We ran r²SCAN+rVV10 on ordered Ba0.75Sr0.25Te (Cmmm, orthorhombic) and found that its average QTAIM charge of Ba is 1.41 e, its average QTAIM charge of Sr is 1.50 e and its average QTAIM charge of Te is -1.43 e.
We ran r²SCAN on BaPd2Ge2 (I4/mmm) and found that its Pd quadrupolar coupling constant C_Q (absolute value) is 59.7 MHz, its highest ν_NQR(Pd) is 17.9 MHz, its Ge-site V_zz is 7.86 ×10²¹ V/m², its (V_xx − V_yy)/V_zz at the Ge site is 0.00, its Ge quadrupolar coupling constant C_Q (absolute value) is 37.2 MHz and its highest ν_NQR(Ge) is 6.21 MHz.
When TlCdFe2Cl8 (P1) is calculated with r²SCAN+U+rVV10, the net magnetization is 0.08 μB/atom.
When C6H8BaN6O8 (P-1, triclinic) is calculated with r²SCAN+rVV10, the C45 is -14.4 GPa, the C46 is 2.0 GPa and the C56 is -5.3 GPa.